Calculated properties

Q: What does RPBE give for Ni diffusion along the Σ9 (221)[1-10] symmetric tilt grain boundary in fcc Al (remark: the same calculation in r2SCAN missed its lab check)?
A: The migration barrier of the pair of substitutional Ni and a vacancy on Al sites (along [1-10]) is 0.53 eV, the migration barrier of the pair of substitutional Ni and a vacancy on Al sites (along [11-4]) is 0.64 eV, the migration barrier of the Ni interstitial or interstitialcy (along [1-10]) is 0.60 eV and the migration barrier of the Ni interstitial or interstitialcy (along [11-4]) is 1.19 eV.